Simulation summary

amorphous InGaZnO4, Ga atom (bonded to 4 O; 3.37 Å from the defect) at an O vacancy holding two H (charge 0; as two H on metals; the missing O was bonded to 2 Ga and 1 Zn; nearest metals Ga at 1.7 Å, Ga at 1.9 Å, Zn at 2.0 Å, Zn at 3.8 Å and In at 3.9 Å) by r2SCAN meta-GGA (remark: not checked against measurements; a learned potential made the glass; with the core hole its sign may differ) → ΔE_B(Ga 1s, initial state) with respect to the pristine-film Ga average -0.03 eV, change in the atom's initial-state Ga 1s binding energy on introducing the defect -0.01 eV